Computed values

r²SCAN+rVV10 predicts that the reaction AlCl2* + F* + HCl(g) → AlCl3* + HF(g) at a top Al atom (originally bonded to 6 F) on 6-fold site of α-AlF₃(011̄2) (1.92 nm² slab cell) (remark: not checked against measurements; a state may be metastable) has an energy of reaction for ligand uptake of 1.34 eV.

HSE06-D3(BJ)//r²SCAN+rVV10 gives the reaction Fe(HCOO)2* + HCOOH(g) → Fe(HCOO)3* + H* (on O) at a top Fe atom (originally bonded to 5 O) on clean α-Fe₂O₃(011̄2) surface (1.35 nm² slab cell) (remark: not checked against measurements; a state may be metastable; the last uptake includes an O atom's return to its site) an energy of reaction for ligand uptake of -1.41 eV.

RPBE//r²SCAN+rVV10 predicts that the reaction Ni* + DME(g) → Ni(DME)* (DME = 1,2-dimethoxyethane) at the added Ni atom (originally bonded to 4 Cl) on NiCl₂(101̄4) slab with one more NiCl₂ unit (1.44 nm² slab cell) (remark: not checked against measurements; its electronic state is in doubt) has an energy of reaction for ligand uptake of -0.11 eV.

rev-vdW-DF2//r²SCAN+rVV10 gives the reaction Al(CF3COO)2* + F* + CF3COOH(g) → Al(CF3COO)3* + HF(g) at a top Al atom (originally bonded to 3 F and 3 O) on surface-fluorinated α-Al₂O₃(0001), 10.2 F nm⁻² (on a reconstructed surface, cell area 1.37 nm²) (remark: not checked against measurements; a state may be metastable; the surface has many rebuilt forms, and lower ones may exist) an energy of reaction for ligand uptake of 0.26 eV.

HSE06-D3(BJ)//r²SCAN+rVV10 predicts that the reaction Y* + F* + CH4(g) → Y(CH3)* + HF(g) at the added Y atom (originally bonded to 6 F) on YF₃(010) slab with one more YF₃ unit (1.66 nm² slab cell) (remark: not checked against measurements) has an energy of reaction for ligand uptake of 2.66 eV.

HSE06-D3(BJ)//r²SCAN+rVV10 predicts that the reaction Sn* + F* + SiBr4(g) → SnBr* + SiFBr3(g) at a top Sn atom (originally bonded to 5 O and 1 F) on fluorinated rutile SnO₂(110) slab with 9.3 surface F per nm² (1.29 nm² slab cell) (remark: not checked against measurements; sensitive to the slab's thickness) has an energy of reaction for ligand uptake of -0.98 eV.

r²SCAN+rVV10 gives the reaction HfH2* + F* + SiH4(g) → HfH3* + SiH3F(g) at the added Hf atom (originally bonded to 6 F) on HfF₄(100) slab with one more HfF₄ unit (1.52 nm² slab cell) (remark: not checked against measurements) an energy of reaction for ligand uptake of 0.90 eV.

r²SCAN+rVV10 predicts that the reaction NiCl2* + PMe3(g) → NiCl2(PMe3)* at a top Ni atom (originally bonded to 5 O) on clean NiO(100) (1.38 nm² slab cell) (remark: not checked against measurements) has an energy of reaction for ligand uptake of -1.70 eV.

rev-vdW-DF2//r²SCAN+rVV10 predicts that the reaction Zr(CH3CN)* + CH3CN(g) → Zr(CH3CN)2* at the added Zr atom (originally bonded to 6 F) on β-ZrF₄(100) bearing one additional ZrF₄ unit (1.54 nm² slab cell) (remark: not checked against measurements) has an energy of reaction for ligand uptake of -0.96 eV.

ωB97M-V//r²SCAN+rVV10 predicts that the reaction Zr* + F* + Ga(NMe2)3(g) → Zr(NMe2)* + GaF(NMe2)2(g) at a top Zr atom (originally bonded to 6 F; already out on the surface, 6.4 Å from its lattice site) on fluorinated (1̄11) facet of m-ZrO₂ carrying 18.0 F per square nanometre (on a reconstructed surface, cell area 1.33 nm²) (remark: not checked against measurements; includes a rearrangement of the surface; the surface has many rebuilt forms, and lower ones may exist; the surface is metastable, as it has a lower form) has an energy of reaction for ligand uptake of -0.01 eV.

HSE06-D3(BJ)//r²SCAN+rVV10 gives the reaction SnBr2* + F* + HBr(g) → SnBr3* + HF(g) at a top Sn atom (originally bonded to 6 F) on (001)-oriented SnF₄ surface (1.65 nm² slab cell) (remark: not checked against measurements; a state may be metastable) an energy of reaction for ligand uptake of 0.11 eV.

ωB97M-V//r²SCAN+rVV10 gives the reaction Hf(CF3COO)* + Cl* + CF3COOH(g) → Hf(CF3COO)2* + HCl(g) at a top Hf atom (originally bonded to 4 O and 3 Cl) on chlorine-terminated m-HfO₂(1̄11) with a Cl surface density of 9.2 nm⁻² (1.31 nm² slab cell) (remark: not checked against measurements; includes the strain of a crowded layer; may include a rearrangement of the surface) an energy of reaction for ligand uptake of -0.50 eV.

RPBE//r²SCAN+rVV10 gives the reaction Ga* + THF(g) → Ga(THF)* at a top Ga atom (originally bonded to 5 F) on GaF3(01-12) at its fivefold site (2.01 nm² cell) (remark: not checked against measurements) an energy of reaction for ligand uptake of -0.55 eV.

HSE06-D3(BJ)//r²SCAN+rVV10 gives the reaction Cd(NMe2)* + F* + Ga(NMe2)3(g) → Cd(NMe2)2* + GaF(NMe2)2(g) at a top Cd atom (originally bonded to 7 F) on (111)-oriented CdF₂ surface (1.50 nm² slab cell) (remark: not checked against measurements; a state may be metastable) an energy of reaction for ligand uptake of 0.35 eV.

RPBE//r²SCAN+rVV10 predicts that the reaction Cu(CH3CN)* + CH3CN(g) → Cu(CH3CN)2* at a top Cu atom (originally bonded to 3 Cl) on (110)-oriented CuCl surface (1.60 nm² slab cell) (remark: not checked against measurements; the whole slab distorted, so it may not be the real surface) has an energy of reaction for ligand uptake of 0.01 eV.

ωB97M-V//r²SCAN+rVV10 predicts that the reaction Hf(OCH3)2* + F* + Si(CH3)3(OCH3)(g) → Hf(OCH3)3* + SiF(CH3)3(g) at a top Hf atom (originally bonded to 6 F) on amorphous HfF4 (1.39 nm² cell) (remark: not checked against measurements; one site of one small amorphous model) has an energy of reaction for ligand uptake of -0.23 eV.

r²SCAN+rVV10 gives the reaction GaCl3* + CH3CN(g) → GaCl3(CH3CN)* at a top Ga atom (originally bonded to 3 O) on bare β-Ga2O3(010) (1.37 nm² cell) (remark: not checked against measurements; a state may be metastable; the surface is metastable, as it has a lower form) an energy of reaction for ligand uptake of -0.26 eV.

HSE06-D3(BJ)//r²SCAN+rVV10 gives the reaction La* + en(g) → La(en)* (en = ethylenediamine) at a top La atom (originally bonded to 8 Cl) on (101̄0)-oriented LaCl₃ surface (1.96 nm² slab cell) (remark: not checked against measurements) an energy of reaction for ligand uptake of -1.97 eV.

ωB97M-V//r²SCAN+rVV10 predicts that the reaction Ti* + Hdmae(g) → Ti(dmae)* + H* (on O) (dmae = 2-dimethylaminoethoxide) at a top Ti atom (originally bonded to 5 O) on pristine rutile TiO₂(110) (1.15 nm² slab cell) (remark: not checked against measurements; sensitive to the slab's thickness) has an energy of reaction for ligand uptake of -2.40 eV.

RPBE//r²SCAN+rVV10 predicts that the reaction Si(hfac)2* + Hhfac(g) → Si(hfac)3* + H* (on O) at a top Si atom (originally bonded to 4 O) on amorphous SiO₂ with a free OH coverage of 1.4 per nm² (1.45 nm² slab cell) (remark: not checked against measurements; a state is an ion pair, not a neutral adsorbed molecule; a state may be metastable; another Si also takes a fifth neighbour, which the equation doesn't show; crowded by its periodic images; one patch of a glass that a learned potential made; the site is in a strained three-membered ring; the surface is metastable, as it has a lower form) has an energy of reaction for ligand uptake of 0.74 eV.

HSE06-D3(BJ)//r²SCAN+rVV10 gives the reaction Co(OH)* + Cl* + H2O(g) → Co(OH)2* + HCl(g) at a top Co atom (originally bonded to 5 Cl) on (101̄4)-oriented CoCl₂ surface (1.49 nm² slab cell) (remark: not checked against measurements; a structure isn't fully relaxed) an energy of reaction for ligand uptake of 0.58 eV.

rev-vdW-DF2//r²SCAN+rVV10 predicts that the reaction Cr* + F* + SiCl4(g) → CrCl* + SiFCl3(g) at a top Cr atom (originally bonded to 5 F) on CrF₃(011̄2) at its fivefold site (1.27 nm² slab cell) (remark: not checked against measurements; a state may be metastable; its electronic state is in doubt) has an energy of reaction for ligand uptake of -0.65 eV.

rev-vdW-DF2//r²SCAN+rVV10 gives the reaction Hf(acac)2* + F* + Hacac(g) → Hf(acac)3* + HF(g) at a top Hf atom (originally bonded to 6 F) on a-HfOF₂ (1.39 nm² slab cell) (remark: not checked against measurements; a state may be metastable; crowded by its periodic images; one site of one small amorphous model) an energy of reaction for ligand uptake of 0.03 eV.

HSE06-D3(BJ)//r²SCAN+rVV10 predicts that the reaction Li* + F* + CH3COOH(g) → Li(CH3COO)* + HF(g) at a top Li atom (originally bonded to 5 F) on LiF(100) (1.18 nm² cell) (remark: not checked against measurements) has an energy of reaction for ligand uptake of 0.44 eV.